Task: estimate the transition-state theory on r2SCAN+rVV10 result for the reaction Si-C + HF → Si-F + H-C of one molecule with one Si-C bond in amorphous SiOCN with 11% H (modelled as Si40O40N18C10H14) (at one 1.98 Å bond picked for a low product, with the attacked Si bonded to 3 O and 1 C, and the leaving C to 2 H and 2 Si at angles of 101°, 102° and 140° to the bond) (remark: not checked against measurements; the glass is a bond-switching model; no tunnelling or back reaction).
Answer: log10 of the prefactor in s⁻¹ (including the zero-point term, 25 °C) 13.5, log10 of the rate constant in s⁻¹ (once the molecule is beside the bond, 400 °C) 2.9, log10 of the rate per bond in s⁻¹ (in equilibrium with the gas at 1 bar, 400 °C) 0.2, log10 of the prefactor in s⁻¹ (including the zero-point term, 400 °C) 12.6, log10 of the rate constant in s⁻¹ (once the molecule is beside the bond, 900 °C) 6.8 and log10 of the rate per bond in s⁻¹ (in equilibrium with the gas at 1 bar, 900 °C) 2.7

Q: What does transition-state theory on r2SCAN+rVV10 give for the reaction Si-C + NH3 → Si-NH2 + H-C of one molecule with one Si-C bond in organosilicate glass (SiCOH) with CH2 as a quarter of its bridges (modelled as Si32C16O48H32) (at one 1.86 Å bond picked for a low transition state, with the attacked Si bonded to 2 O and 2 C, and the leaving C to 2 H and 2 Si at angles of 105°, 106° and 126° to the bond) (remark: not checked against measurements; the glass is a bond-switching model; no tunnelling or back reaction)?
A: The log10 of the prefactor in s⁻¹ (including the zero-point term, 25 °C) is 10.8, the log10 of the rate constant in s⁻¹ (once the molecule is beside the bond, 400 °C) is -4.9, the log10 of the rate per bond in s⁻¹ (in equilibrium with the gas at 1 bar, 400 °C) is -7.6, the log10 of the prefactor in s⁻¹ (including the zero-point term, 400 °C) is 10.1, the log10 of the rate constant in s⁻¹ (once the molecule is beside the bond, 900 °C) is 1.3 and the log10 of the rate per bond in s⁻¹ (in equilibrium with the gas at 1 bar, 900 °C) is -2.1.

Q: What does transition-state theory on r2SCAN+rVV10 give for the reaction Si-CH3 + HCl → Si-Cl + CH4 of one molecule with one Si-CH3 bond in organosilicate glass (SiCOH) with one methyl group to each Si (modelled as Si22C22O33H66) (at one 1.85 Å bond picked for a low transition state, with the attacked Si bonded to 2 O and 2 C, and the leaving C to 3 H and 1 Si at angles of 111°, 111° and 113° to the bond) (remark: not checked against measurements; the glass is a bond-switching model; no tunnelling or back reaction)?
A: The log10 of the prefactor in s⁻¹ (including the zero-point term, 900 °C) is 12.4.

Q: What does transition-state theory on r2SCAN+rVV10 give for the reaction Si-OH + H2 → Si-H + H2O of one molecule with one Si-OH bond in amorphous SiO2 with one OH group per six Si atoms (Si36O75H6 model) (scissile bond 1.62 Å, one site picked for a low-lying TS, Si reaction center bound to 4 O, departing O bound to 1 H and 1 Si at 118° from the scissile bond) (remark: not checked against measurements; the glass is a bond-switching model; no tunnelling or back reaction)?
A: The log10 of the prefactor in s⁻¹ (including the zero-point term, 25 °C) is 11.8, the log10 of the rate constant in s⁻¹ (once the molecule is beside the bond, 400 °C) is -4.6, the log10 of the rate per bond in s⁻¹ (in equilibrium with the gas at 1 bar, 400 °C) is -10.6, the log10 of the prefactor in s⁻¹ (including the zero-point term, 400 °C) is 11.5, the log10 of the rate constant in s⁻¹ (once the molecule is beside the bond, 900 °C) is 2.0 and the log10 of the rate per bond in s⁻¹ (in equilibrium with the gas at 1 bar, 900 °C) is -3.5.

Task: estimate the transition-state theory on r2SCAN+rVV10 result for the reaction Si-O + HF → Si-F + H-O of one molecule with one Si-O bond in a-SiO_x with x = 1.75 (simulation cell: Si40O70) (one typical site, bond length 1.63 Å, attacked Si bound to 3 O and 1 Si, leaving O bound to 2 Si with a bond angle of 147°) (remark: not checked against measurements; the glass is a bond-switching model; the attacked bond doesn't fully break; no tunnelling or back reaction).
Answer: log10 of the prefactor in s⁻¹ (including the zero-point term, 25 °C) 12.9, log10 of the rate constant in s⁻¹ (once the molecule is beside the bond, 400 °C) 0.6, log10 of the rate per bond in s⁻¹ (in equilibrium with the gas at 1 bar, 400 °C) -3.5, log10 of the prefactor in s⁻¹ (including the zero-point term, 400 °C) 12.4, log10 of the rate constant in s⁻¹ (once the molecule is beside the bond, 900 °C) 5.5 and log10 of the rate per bond in s⁻¹ (in equilibrium with the gas at 1 bar, 900 °C) 0.4

Q: What does transition-state theory on r2SCAN+rVV10 give for the reaction Si-O + H2O → Si-OH + H-O of one molecule with one Si-O bond in amorphous-phase Al2SiO5 (at a 1.66 Å scissile bond chosen as representative, where the attacked silicon has 4 O ligands and the leaving oxygen binds 1 Si and 2 Al at 106° and 116° to the bond) (remark: not checked against measurements; a learned potential made the glass; other bonds change too; the highest of 2 saddles; includes the molecule's move from another atom, where it may react more easily; rough, as the saddle's unstable mode wasn't resolved; the attacked bond doesn't fully break; a higher saddle may lie on the way; no tunnelling or back reaction)?
A: The log10 of the prefactor in s⁻¹ (including the zero-point term, 25 °C) is 14.2, the log10 of the prefactor in s⁻¹ (including the zero-point term, 400 °C) is 13.8 and the log10 of the prefactor in s⁻¹ (including the zero-point term, 900 °C) is 13.8.

Task: estimate the transition-state theory on r2SCAN+rVV10 result for the reaction Si-O + H2O → Si-OH + H-O of one molecule with one Si-O bond in a-SiO_x with x = 1.5 (simulation cell: Si44O66) (attack on Si bonded to 4 O, cleaving one typical 1.64 Å bond to O that bridges 2 Si at 124°) (remark: not checked against measurements; the glass is a bond-switching model; the highest of 2 saddles; a higher saddle may lie on the way; no tunnelling or back reaction).
Answer: log10 of the prefactor in s⁻¹ (including the zero-point term, 25 °C) 13.1, log10 of the rate constant in s⁻¹ (once the molecule is beside the bond, 400 °C) -3.5, log10 of the rate per bond in s⁻¹ (in equilibrium with the gas at 1 bar, 400 °C) -5.9, log10 of the prefactor in s⁻¹ (including the zero-point term, 400 °C) 12.1, log10 of the rate constant in s⁻¹ (once the molecule is beside the bond, 900 °C) 2.8 and log10 of the rate per bond in s⁻¹ (in equilibrium with the gas at 1 bar, 900 °C) -1.2

Task: estimate the transition-state theory on r2SCAN+rVV10 result for the reaction Si-C + H2 → Si-H + H-C of one molecule with one Si-C bond in a-SiCN:H with 39 at.% H (modeled as Si36N22C28H54) (for one 1.89 Å Si–C linkage singled out for a low-lying reaction product, its attacked Si joined to 1 H, 1 N and 2 C and its outgoing C to 1 H and 3 Si at 90°, 110° and 146° to the linkage) (remark: not checked against measurements; the glass is a bond-switching model; no tunnelling or back reaction).
Answer: log10 of the prefactor in s⁻¹ (including the zero-point term, 25 °C) 9.0, log10 of the rate constant in s⁻¹ (once the molecule is beside the bond, 400 °C) -8.5, log10 of the rate per bond in s⁻¹ (in equilibrium with the gas at 1 bar, 400 °C) -10.4, log10 of the prefactor in s⁻¹ (including the zero-point term, 400 °C) 8.8, log10 of the rate constant in s⁻¹ (once the molecule is beside the bond, 900 °C) -1.3 and log10 of the rate per bond in s⁻¹ (in equilibrium with the gas at 1 bar, 900 °C) -3.1

Q: What does transition-state theory on r2SCAN+rVV10 give for the reaction P-O + H2 → P-H + H-O of one molecule with one P-O bond in amorphous Si28B6P4O75 (BPSG, 3 B : 2 P : 14 Si) (one reaction site chosen for a low transition state: 1.56 Å bond, attacked P 4-fold coordinated by O, leaving O linked to 1 P and 1 Si at 152° from the bond) (remark: not checked against measurements; the glass is a bond-switching model; other bonds change too; the highest of 3 saddles; the H passes by way of another atom; rough, as the saddle's unstable mode wasn't resolved; a higher saddle may lie on the way; no tunnelling or back reaction)?
A: The log10 of the prefactor in s⁻¹ (including the zero-point term, 25 °C) is 12.2, the log10 of the rate constant in s⁻¹ (once the molecule is beside the bond, 400 °C) is 2.1, the log10 of the rate per bond in s⁻¹ (in equilibrium with the gas at 1 bar, 400 °C) is -7.0, the log10 of the prefactor in s⁻¹ (including the zero-point term, 400 °C) is 12.2, the log10 of the rate constant in s⁻¹ (once the molecule is beside the bond, 900 °C) is 6.3 and the log10 of the rate per bond in s⁻¹ (in equilibrium with the gas at 1 bar, 900 °C) is -1.4.

Q: What does transition-state theory on r2SCAN+rVV10 give for the reaction Al-O + H2O → Al-OH + H-O of one molecule with one Al-O bond in amorphous Zr2Al2O7 (at one 2.08 Å bond picked as typical, with the attacked Al bonded to 5 O, and the leaving O to 2 Al and 2 Zr at angles of 91°, 94° and 109° to the bond) (remark: not checked against measurements; a learned potential made the glass; other bonds change too; no tunnelling or back reaction)?
A: The log10 of the prefactor in s⁻¹ (including the zero-point term, 25 °C) is 14.1, the log10 of the prefactor in s⁻¹ (including the zero-point term, 400 °C) is 13.7 and the log10 of the prefactor in s⁻¹ (including the zero-point term, 900 °C) is 13.7.

Q: What does transition-state theory on r2SCAN+rVV10 give for the reaction Si-CH3 + H2 → Si-H + CH4 of one molecule with one Si-CH3 bond in Si27C18O45H54 model of porous organosilicate glass (SiCOH) with two methyls for every three silicon atoms (one bond selected for low ETS, r = 1.84 Å, θ(Si–C–X) = 109°/111°/112°, nearest neighbors of attacked Si: 3 O and 1 C, of leaving C: 3 H and 1 Si) (remark: not checked against measurements; the glass is a bond-switching model; other bonds change too; no tunnelling or back reaction)?
A: The log10 of the prefactor in s⁻¹ (including the zero-point term, 900 °C) is 8.9.

Task: estimate the transition-state theory on r2SCAN+rVV10 result for the reaction Si-CH3 + HF → Si-F + CH4 of one molecule with one Si-CH3 bond in Si40C44H60 model of a-SiC:H at 42 at% H (attack at Si in 4-fold C coordination, breaking a typical 1.88 Å bond to C, which has 3 H and 1 Si nearest neighbors and bond angles of 106°, 108° and 120° with that bond) (remark: not checked against measurements; the glass is a bond-switching model; no tunnelling or back reaction).
Answer: log10 of the prefactor in s⁻¹ (including the zero-point term, 25 °C) 14.4, log10 of the rate constant in s⁻¹ (once the molecule is beside the bond, 400 °C) -1.8, log10 of the rate per bond in s⁻¹ (in equilibrium with the gas at 1 bar, 400 °C) -6.1, log10 of the prefactor in s⁻¹ (including the zero-point term, 400 °C) 13.6, log10 of the rate constant in s⁻¹ (once the molecule is beside the bond, 900 °C) 4.5 and log10 of the rate per bond in s⁻¹ (in equilibrium with the gas at 1 bar, 900 °C) -0.8

Q: What does transition-state theory on r2SCAN+rVV10 give for the reaction B-O + H2O → B-OH + H-O of one molecule with one B-O bond in borosilicate glass (BSG) with 4 B atoms per 15 Si atoms (Si30B8O72 cell) (one site picked for a low-lying product, d(B–O) = 1.37 Å, ∠B–O–B = 130°, attacked B bound to 3 O, leaving O to 2 B) (remark: not checked against measurements; the glass is a bond-switching model; no tunnelling or back reaction)?
A: The log10 of the prefactor in s⁻¹ (including the zero-point term, 900 °C) is 13.3.

Task: estimate the transition-state theory on r2SCAN+rVV10 result for the reaction Hf-N + NH3 → Hf-NH2 + H-N of one molecule with one Hf-N bond in amorphous-phase Hf2Si2O5N2 (r(Hf–N) = 2.06 Å, one bond selected for low ETS, attacked Hf CN = 3 (O) + 2 (N), leaving N CN = 4 (Hf), θ(Hf–N–Hf) = 94°/103°/136° to this bond) (remark: not checked against measurements; a learned potential made the glass; other bonds change too; the attacked bond doesn't fully break; no tunnelling or back reaction).
Answer: log10 of the prefactor in s⁻¹ (including the zero-point term, 25 °C) 15.3, log10 of the prefactor in s⁻¹ (including the zero-point term, 400 °C) 13.9 and log10 of the prefactor in s⁻¹ (including the zero-point term, 900 °C) 13.6

Q: What does transition-state theory on r2SCAN+rVV10 give for the reaction Si-CH3 + H2O → Si-OH + CH4 of one molecule with one Si-CH3 bond in low-k organosilicate glass (SiCOH) with a 1:3 CH3:Si ratio (Si30C10O55H30 supercell) (one representative site, d(Si–C) = 1.83 Å, attacked Si bound to 3 O + 1 C, leaving C to 3 H + 1 Si, ∠Si–C–X = 110°, 111°, 111°) (remark: not checked against measurements; the glass is a bond-switching model; no tunnelling or back reaction)?
A: The log10 of the prefactor in s⁻¹ (including the zero-point term, 25 °C) is 12.9, the log10 of the rate constant in s⁻¹ (once the molecule is beside the bond, 400 °C) is -4.3, the log10 of the rate per bond in s⁻¹ (in equilibrium with the gas at 1 bar, 400 °C) is -7.3, the log10 of the prefactor in s⁻¹ (including the zero-point term, 400 °C) is 11.8, the log10 of the rate constant in s⁻¹ (once the molecule is beside the bond, 900 °C) is 2.2 and the log10 of the rate per bond in s⁻¹ (in equilibrium with the gas at 1 bar, 900 °C) is -1.9.

Q: What does transition-state theory on r2SCAN+rVV10 give for the reaction Si-O + H2O → Si-OH + H-O of one molecule with one Si-O bond in regular-density glassy SiO2 (structure created by bond switching) (attack on Si bonded to 4 O, cleaving one typical 1.61 Å bond to O that bridges 2 Si at 166°) (remark: not checked against measurements; the glass is a bond-switching model; the highest of 2 saddles; rough, as the saddle's unstable mode wasn't resolved; the attacked bond doesn't fully break; a higher saddle may lie on the way; no tunnelling or back reaction)?
A: The log10 of the prefactor in s⁻¹ (including the zero-point term, 900 °C) is 10.6.